Calculated properties

r2SCAN+rVV10 run on CuAsTeSe [Pnma, no. 62] finished: rigidity modulus = 23 GPa, modulus of elasticity in tension = 58 GPa